DFT results

PBEsol ΔSCF on r²SCAN+rVV10 geometries run on adsorbate-free Rh (111) facet, surface Rh atom (bonded to H and 9 Rh; level with the adsorbate-free surface's top heavy atom; one of 2 alike) beside reacted AlHMe2 (split into C2H6Al (on Rh) and H (on Rh)), surface concentration Γ = 1.01 nm⁻² (remark: its lab check passed, but had no case like this; other products may be lower) finished: binding energy of the Rh 3d5/2 photoemission line (zero at the Fermi level, calibrated using one measured line) = 306.79 eV, XPS chemical shift of Rh 3d5/2 from the substrate component = -0.42 eV